ωB97M-V/C-PCM//B3LYP-D4 with no outer waters and a literature proton hydration energy predicts that the ionization of the monoanion [VO2(OH)2]⁻ to the dianion [VO3(OH)]²⁻ and H⁺ in aqueous media (remark: the same calculation in ωB97M-V/SMD missed its lab check) has a −log Ka at 25 °C of 20.5.
ωB97M-V/C-PCM//B3LYP-D4 with no outer waters and a literature proton hydration energy predicts that the aqueous equilibrium [NbO(O2)2(H2O)2]⁻ ⇌ [NbO(O2)2(OH)]²⁻ + H2O + H⁺ (ligand, in any protonation state: peroxide) (remark: the same calculation in ωB97M-V/SMD missed its lab check) has a −log Ka at 25 °C of 5.8.
LC-ωPBE-D3(BJ)/SMD//B3LYP-D4 with no outer waters and a literature proton hydration energy predicts that the acid dissociation [Cu(HSO4)(H2O)3] ⇌ [Cu(SO4)(H2O)3]⁻ + H⁺ in water (ligand, in any protonation state: sulfate) (remark: the same calculation in ωB97M-V/SMD missed its lab check; the method's mean absolute error on like measurements is 4.1 log units) has a −log Ka at 25 °C of 2.1.
r2SCAN-D4/SMD//B3LYP-D4 with no outer waters and a literature proton hydration energy gives H⁺ release from aqueous [Pt(OH)3(H2O)3]⁺ to form dissolved [Pt(OH)4(H2O)2] (remark: the same calculation in ωB97M-V/SMD missed its lab check; the method's mean absolute error on like measurements is 4.0 log units) a −log Ka at 25 °C of 1.5.
ωB97M-V/C-PCM//B3LYP-D4 with no outer waters and a literature proton hydration energy gives the solution-phase equilibrium [Cd(OH)(H2O)5]⁺ ⇄ [Cd(OH)2(H2O)3] + H⁺ + H2O (solvent: water) (remark: the same calculation in ωB97M-V/SMD missed its lab check) a −log Ka at 25 °C of 9.4.
ωB97M-V/SMD//B3LYP-D4 with no outer waters and a literature proton hydration energy predicts that the proton dissociation step [Au(OH)(H2O)3]^2+ <=> [Au(OH)2(H2O)2]^+ + H^+ in water (remark: this method missed its lab check; the method's mean absolute error on like measurements is 4.1 log units) has a −log Ka at 25 °C of -12.1 and a standard free energy of reaction (ΔG°_r, 25 °C) of -69.0 kJ mol⁻¹.
DLPNO-CCSD(T)/CBS//B3LYP-D4 plus ωB97M-V/SMD solvation with no outer waters and a literature proton hydration energy gives the aqueous equilibrium [VOCl2(OH)(H2O)2] ⇌ [VO2Cl2]⁻ + 2 H2O + H⁺ (remark: the same calculation in ωB97M-V/SMD missed its lab check; the method's mean absolute error on like measurements is 4.4 log units; a large T1 diagnostic) a −log Ka at 25 °C of -10.8.
r2SCAN-D4/SMD//B3LYP-D4 with no outer waters and a literature proton hydration energy gives the acid dissociation [WO2Cl2(H2O)2] ⇌ [WO2Cl2(OH)(H2O)]⁻ + H⁺ in water (remark: the same calculation in ωB97M-V/SMD missed its lab check; the method's mean absolute error on like measurements is 4.0 log units) a −log Ka at 25 °C of -3.1.
ωB97M-V/SMD//B3LYP-D4 with no outer waters and a literature proton hydration energy gives the ionization of the monoanion [Pt(OH)5(H2O)]⁻ to the dianion [Pt(OH)6]²⁻ and H⁺ in aqueous media (remark: this method missed its lab check; the method's mean absolute error on like measurements is 4.1 log units) a −log Ka at 25 °C of 7.5 and a standard free energy of reaction (ΔG°_r, 25 °C) of 42.8 kJ mol⁻¹.
ωB97M-V/SMD//B3LYP-D4 with 12 explicit outer waters gives [Cr(H2O)6]³⁺(aq) ⇌ [Cr(OH)(H2O)5]²⁺(aq) + H⁺(aq) (remark: this method missed its lab check; the method's mean absolute error on like measurements is 1.6 log units) a −log Ka at 25 °C of 2.0 and a standard free energy of reaction (ΔG°_r, 25 °C) of 11.7 kJ mol⁻¹.
ωB97M-V/SMD//B3LYP-D4 with no outer waters and a literature proton hydration energy predicts that the aqueous equilibrium [Pd(OH)4(H2O)2] ⇌ [Pd(OH)5(H2O)]⁻ + H⁺ (remark: this method missed its lab check; the method's mean absolute error on like measurements is 4.1 log units) has a −log Ka at 25 °C of 4.9 and a standard free energy of reaction (ΔG°_r, 25 °C) of 28.1 kJ mol⁻¹.
ωB97M-V/SMD//B3LYP-D4 with 12 explicit outer waters predicts that the aqueous equilibrium [Cu(C3H2O4)(H2O)2]⁻ ⇌ [Cu(C3H2O4)(OH)]²⁻ + H2O + H⁺ (ligand, in any protonation state: malonate) (remark: this method missed its lab check; the method's mean absolute error on like measurements is 1.6 log units) has a −log Ka at 25 °C of 11.3 and a standard free energy of reaction (ΔG°_r, 25 °C) of 64.8 kJ mol⁻¹.
ωB97M-V/SMD//B3LYP-D4 with 12 explicit outer waters gives the acid dissociation [Co(SO4)(H2O)5] ⇌ [Co(SO4)(OH)(H2O)4]⁻ + H⁺ in water (ligand, in any protonation state: sulfate) (remark: this method missed its lab check; the method's mean absolute error on like measurements is 1.6 log units) a −log Ka at 25 °C of 9.5 and a standard free energy of reaction (ΔG°_r, 25 °C) of 54.2 kJ mol⁻¹.
r2SCAN-D4/SMD//B3LYP-D4 with 12 explicit outer waters predicts that the aqueous equilibrium [WOF4(H2O)] ⇌ [WOF4(OH)]⁻ + H⁺ (remark: the same calculation in ωB97M-V/SMD missed its lab check; the method's mean absolute error on like measurements is 2.6 log units) has a −log Ka at 25 °C of -4.0.
r2SCAN-D4/SMD//B3LYP-D4 with 12 explicit outer waters predicts that the solution-phase equilibrium [Ce(OH)3(H2O)4]⁺ ⇄ [Ce(OH)4(H2O)2] + H⁺ + H2O (solvent: water) (remark: the same calculation in ωB97M-V/SMD missed its lab check; the method's mean absolute error on like measurements is 2.6 log units) has a −log Ka at 25 °C of 9.5.
ωB97M-V/SMD//B3LYP-D4 with 12 explicit outer waters plus a DLPNO-CCSD(T) correction found without them gives the aqueous equilibrium [In(H2PO4)(H2O)5]²⁺ ⇌ [In(HPO4)(H2O)5]⁺ + H⁺ (ligand, in any protonation state: phosphate) (remark: the same calculation in ωB97M-V/SMD missed its lab check; the method's mean absolute error on like measurements is 1.9 log units) a −log Ka at 25 °C of 1.3.